crystal, space group, theory, quadrupole coupling size (Sb) [MHz], highest NQR line (Sb) [MHz]
Na1 Sb2 Te6 Tl3, #12, r2SCAN+rVV10, 19.4, 5.23